Calculated properties

* O vacancy with 2 F atoms added near the interface between amorphous SiO2 and monolayer MoS2, distance from interface 1 into the amorphous SiO2: 1.8 Å: r2SCAN+rVV10 (remark: one site in one model; includes a wider rearrangement of the stack; not checked against measurements) binding energy (positive if bound) relative to 2 separate atoms of interstitial F 6.9 Å into the amorphous SiO2 (Fermi level at the VBM of monolayer MoS2) 7.85 eV